Simulation summary

HSE06 on r2SCAN+rVV10 geometries predicts that Ca2TiO4 in the Ruddlesden-Popper structure (unstressed) (remark: not checked against measurements) has an energy relative to 1 perovskite CaTiO3 + 1 rock-salt CaO of 91.2 meV per formula unit.